Compound; Symmetry; Case; Functional; Remark; Result; measured
CrF3; R-3c; spins ferromagnetic; PBEsol+U; -; maximum local spin moment 2.889 Bohr magnetons; CrF3 (rhombohedral VF3 type, R-3c): ordered moment = 3 μB (for Cr, neutron diffraction)
wurtzite BeTe; P63mc; -; GW (G0W0@PBE); -; theoretical minimum direct band gap 3.749 eV; BeTe (F-43m): smallest direct gap = 4.2 eV
Ti₃WGe₃Si₅; P2, monoclinic; -; PET-OMAD-S (machine-learned potential); -; frequency of the lowest Γ-point optical mode (negative values denote imaginary frequencies) 101.8 cm^-1; -
TiSiC₂; P3m1, trigonal; -; PBE; -; electron band mass 0.95 m0; -
Nb₂Mo₄IrPt; Pm, monoclinic; [010] axis strained uniaxially by +0.8%; LDA; -; "lattice parameter along the a axis 4.969 Å; b-axis length 5.006 Å; c-axis length 4.981 Å; D_calc 12.83 g/cc; average distance from each atom to its closest neighbor 2.539 Å; shortest Pt–X distance (X in the first shell) 2.767 Å"; -
LaFe₃Sn₂; P6/mmm, hexagonal; +1.6% isotropic strain within the (0001) plane; PBE; -; "DOS near E_F (about ±0.2 eV) 0.997 states/eV per atom; near-E_F spin polarization -19.13 %; maximum local spin moment 2.383 Bohr magnetons; E(ε) − E(0) 5.180 meV/atom; avg. in-plane stress (+ = tension) 2.675 GPa"; -
TiRuTe; F4̄3m, cubic; in the TiFeTe lattice; GW (G0W0@PBE); -; theoretical minimum direct band gap 2.058 eV; -
SnMo₃SeTe₇; P3m1, trigonal; -; rev-vdW-DF2; -; DOS near E_F (about ±0.4 eV) 0.267 states/eV per atom; -
NaLiSb₂F₁₂; R3̄m, rhombohedral; +0.8% isotropic strain within the (101̄0) plane; RPBE; -; theoretical E_g 3.99 eV; -
AlGaHfMoO₈; Cm, monoclinic; +2.4% isotropic strain within the (010) plane; vdW-DF-C09; -; theoretical minimum direct band gap 1.810 eV; -
ScAsO4; I-4; -; HSE03; -; theoretical minimum direct band gap 6.090 eV; -
Co₂PF; R3̄m, rhombohedral; -; MS2; -; "DOS near E_F (about ±0.2 eV) 0.655 states/eV per atom; average Fermi velocity 2.823 10⁵ m/s"; -
Mn₂Ni₄ZnGe; C2/m, monoclinic; -; PBEsol; -; "lattice parameter along the a axis 7.655 Å; b-axis length 3.721 Å; c-axis length 7.410 Å; D_calc 8.681 g/cc; average distance from each atom to its closest neighbor 2.484 Å; conventional unit cell angle β 119.0 degrees"; -
Sr₂HfRuO₆; I4/m, tetragonal; [100] axis strained uniaxially by +1.6%; RPBE; -; mean atomic volume 13.6 Å^3/atom; -
ordered Ge₀.₇₅Sn₀.₂₅; P2₁/m, monoclinic; -0.8% isotropic strain within the (001) plane; PBEsol; -; mean atomic volume 25.4 Å^3/atom; -
LiBaGaP₂; I4̄m2, tetragonal; [001] axis strained uniaxially by +2%; PBEsol; -; "lattice parameter along the a axis 3.956 Å; c-axis length 13.33 Å; D_calc 4.392 g/cc; average distance from each atom to its closest neighbor 2.640 Å; shortest Ba–X distance (X in the first shell) 3.366 Å; distance from barium to the furthest atom in its first coordination sphere 3.366 Å"; -
NaBiF₂Br₂; P4mm, tetragonal; +2% isotropic strain within the (001) plane; PBEsol; -; mean atomic volume 19.6 Å^3/atom; -
HfSnO₄; Cmmm, orthorhombic; under biaxial strain of +3% in the (001) plane, other dimensions fixed; LDA; -; "E(ε) − E(0) 28.92 meV/atom; avg. in-plane stress (+ = tension) 11.85 GPa"; -
Ag; -; +2% strain along the [001] axis, no transverse cell relaxation; SCC-DFTB (tight binding); -; "DOS near E_F (about ±0.2 eV) 0.343 states/eV per atom; average Fermi velocity 11.56 10⁵ m/s; E(ε) − E(0) 2.601 meV/atom; uniaxial stress (+ tensile, − compressive) 2.186 GPa"; -
Hf2ZrAl; Pmm2; -1.6% biaxial strain in the (010) plane; r2SCAN; -; "DOS near E_F (about ±0.2 eV) 0.800 states/eV per atom; average Fermi velocity 2.758 10⁵ m/s"; -
chalcopyrite CuAlS2; I-42d; -2% uniaxial strain along [001]; PBE; -; "lattice parameter along the a axis 5.391 Å; c-axis length 10.36 Å; D_calc 3.412 g/cc; average distance from each atom to its closest neighbor 2.293 Å; shortest Al–X distance (X in the first shell) 2.281 Å; distance from aluminum to the furthest atom in its first coordination sphere 2.281 Å"; unstrained CuAlS2 (chalcopyrite, I-42d): a = 5.323, c = 10.44 Å (298 K), density = 3.47 g/cm³
LaLuO3; C2/m; +2% uniaxial strain along [100], other dimensions held; PBEsol; -; electron band mass 1.21 m0; -
SnGeSi₄; P3m1, trigonal; -; PBE; -; "lattice parameter along the a axis 4.037 Å; c-axis length 9.916 Å; D_calc 3.603 g/cc; average distance from each atom to its closest neighbor 2.425 Å; shortest Sn–X distance (X in the first shell) 2.535 Å; distance from tin to the furthest atom in its first coordination sphere 2.623 Å"; -
HfZr2TiSi4; Pm; +1% biaxial strain in the (001) plane; vdW-DF2; -; "DOS near E_F (about ±0.2 eV) 0.299 states/eV per atom; E(ε) − E(0) 2.439 meV/atom; avg. in-plane stress (+ = tension) 2.198 GPa"; -
Sn₂FeTaO₆; P4/mmm, tetragonal; -; SevenNet-0 (machine-learned potential); not the ground state; mean atomic volume 12.9 Å^3/atom; -
Pb₂ZrTiO₆; P4/mmm, tetragonal; -; vdW-DF2; doubtful; electron band mass 0.79 m0; -
Mg2PCl; R3m; -2.4% biaxial strain in the (0001) plane; MACE-MPA-0 (machine-learned potential); -; "E(ε) − E(0) 8.624 meV/atom; avg. in-plane stress (+ = tension) -2.284 GPa"; -
ordered In₀.₂₅Ga₀.₇₅N; Pm, monoclinic; -; SCAN; -; hole eff. mass (directional harmonic avg.) 0.373 m0; -
CoMg₃O₄; Pm, monoclinic; -; PBEsol; -; "D_calc 3.471 g/cc; average distance from each atom to its closest neighbor 1.960 Å; lattice parameter along the a axis 5.020 Å; b-axis length 3.284 Å; c-axis length 5.684 Å; conventional unit cell angle β 90.10 degrees"; -
AlB2-type NbB₂; P6/mmm, hexagonal; at 2.5 GPa; PBE; -; volumetric change -0.852 %; -
ZrMoS₅; Pm, monoclinic; at 6 GPa; PBE; -; "D_calc 3.941 g/cc; average distance from each atom to its closest neighbor 2.327 Å; shortest Mo–X distance (X in the first shell) 2.179 Å; distance from molybdenum to the furthest atom in its first coordination sphere 2.636 Å; volumetric change -14.16 %"; -
TlInAsBr; Fmmm, orthorhombic; -1.5% isotropic strain within the (001) plane; PET-MAD-S 1.6 (machine-learned potential); -; mean atomic volume 29.1 Å^3/atom; -